blue gold (AuIn₂) by PBEsol -> N(E) within ~0.2 eV of E_F 0.346 states/eV per atom
AuZr₃ (Pm3̄n, no. 223), at the lattice parameters of Ta₃Au by vdW-DF-cx -> N(E) within ~0.2 eV of E_F 0.923 states/eV per atom
Cu3Au-type Ir₃Ta by PBE+SOC -> N(E) within ~0.2 eV of E_F 0.376 states/eV per atom, ⟨v_F⟩ 5.774 10⁵ m/s
Sr2ZrNbO6 (P4/mmm) by PBEsol -> N(E) within ~0.2 eV of E_F 0.197 states/eV per atom